amorphous InGaZnO4 (cooled at 270 K/ps), O atom (bonded to 2 In and 2 Ga; 3.20 Å from the defect) at interstitial H (charge -1; as H on metal; nearest metals In at 1.8 Å, In at 2.8 Å, Zn at 3.1 Å, Ga at 3.1 Å and Zn at 3.3 Å) / r2SCAN meta-GGA (remark: not checked against measurements; a learned potential made the glass; usually not the lowest form at this charge; without the cell's charged background, about 0.2 eV higher per unit of positive charge; with the core hole its sign may differ) / initial-state O 1s binding energy relative to the average for oxygen in the defect-free film 0.18 eV / O 1s BE shift (initial state only, same atom, defective minus pristine) -0.27 eV